{"formula": "HfW2O8", "sg": "P213", "case": "Nb on W's site, site 4a at 0.85 0.85 0.85", "xc": "r²SCAN with HSE06 band edges", "remark": "further charges may be stable", "transition level above valence band (0/-1) [eV]": 1.45, "transition level below conduction band (0/-1) [eV]": 3.99}
{"formula": "KNaLaNbO5", "sg": "P4/nmm, no. 129", "case": "K vacancy", "xc": "r²SCAN with HSE06 band edges", "remark": "further charges may be stable", "transition level above valence band (0/-1) [eV]": 1.25, "transition level below conduction band (0/-1) [eV]": 3.82}
{"formula": "Ba4Sn3O10", "sg": "I4/mmm, no. 139", "case": "interstitial Sn", "xc": "DD-RSH-CAM", "remark": "further charges may be stable", "transition level above valence band (+4/+2) [eV]": 2.76, "transition level below conduction band (+4/+2) [eV]": 1.65, "transition level above valence band (+2/-1) [eV]": 4.20, "transition level below conduction band (+2/-1) [eV]": 0.21}
{"formula": "Li3NbO4", "sg": "P2/c, no. 13", "case": "Li-on-Nb antisite defect", "xc": "r²SCAN with HSE06 band edges", "transition level above valence band (0/-1) [eV]": 1.80, "transition level below conduction band (0/-1) [eV]": 3.68, "transition level above valence band (-1/-2) [eV]": 2.17, "transition level below conduction band (-1/-2) [eV]": 3.31, "transition level above valence band (-2/-3) [eV]": 2.80, "transition level below conduction band (-2/-3) [eV]": 2.68}
{"formula": "β-ZnP2", "sg": "P21/c", "case": "S on P's site, site 4e at 0.38 0.57 0.72", "xc": "HSE06", "transition level above valence band (+1/0) [eV]": 0.69, "transition level below conduction band (+1/0) [eV]": 0.75, "transition level above valence band (0/-1) [eV]": 1.10, "transition level below conduction band (0/-1) [eV]": 0.34}
{"formula": "Bi10O12(SeO4)3", "sg": "C2, no. 5", "case": "F atom occupying an O lattice site, Wyckoff position 4c at (0.22, 0.28, 0.31)", "xc": "DD-RSH-CAM", "transition level above valence band (+1/-1) [eV]": 2.76, "transition level below conduction band (+1/-1) [eV]": 2.06}
{"formula": "RbSmO2", "sg": "R-3m, no. 166", "case": "Eu atom occupying a Sm lattice site", "xc": "r²SCAN with HSE06 band edges", "remark": "Its formation energy is below zero at every Fermi level, so either the crystal takes up this defect in bulk, or a competing phase that would limit it isn't listed; 4f levels left out", "transition level above valence band (+2/+1) [eV]": 0.50, "transition level below conduction band (+2/+1) [eV]": 4.43, "transition level above valence band (+1/0) [eV]": 1.11, "transition level below conduction band (+1/0) [eV]": 3.81, "transition level above valence band (0/-1) [eV]": 3.74, "transition level below conduction band (0/-1) [eV]": 1.19}
{"formula": "stannite CuZn2GaSe4", "case": "Zn-on-Ga antisite defect", "xc": "r²SCAN with HSE06 band edges", "transition level above valence band (0/-1) [eV]": 0.06, "transition level below conduction band (0/-1) [eV]": 1.74}
{"formula": "cubic Mg2Si", "case": "Li atom occupying a Mg lattice site", "xc": "DD-RSH-CAM", "transition level above valence band (0/-1) [eV]": 0.03, "transition level below conduction band (0/-1) [eV]": 0.52}
{"formula": "Be2PN3", "sg": "Cmc21", "case": "C on N's site, site 4a at 0 0.35 0.86", "xc": "HSE06", "transition level above valence band (+1/0) [eV]": 0.29, "transition level below conduction band (+1/0) [eV]": 6.04, "transition level above valence band (0/-1) [eV]": 1.66, "transition level below conduction band (0/-1) [eV]": 4.67}
{"formula": "sarabauite (CaSb10O10S6)", "case": "Te atom occupying a Sb lattice site, on the 8f position with (x, y, z) = (0.23, 0.41, 0.13)", "xc": "DD-RSH-CAM", "remark": "The perfect crystal gains by a distortion that a defect or a carrier set off in another calculation, so it is probably unstable at 0 K, and these numbers are for the undistorted form", "transition level above valence band (+1/-1) [eV]": 1.50, "transition level below conduction band (+1/-1) [eV]": 1.39}
{"formula": "YScO3", "sg": "P6_3cm, no. 185", "case": "Y vacancy, 4b position, fractional coordinates 1/3, 2/3, 0.04", "xc": "r²SCAN with HSE06 band edges", "transition level above valence band (+3/+2) [eV]": 0.30, "transition level below conduction band (+3/+2) [eV]": 4.57, "transition level above valence band (+2/+1) [eV]": 0.77, "transition level below conduction band (+2/+1) [eV]": 4.11, "transition level above valence band (-2/-3) [eV]": 1.76, "transition level below conduction band (-2/-3) [eV]": 3.12}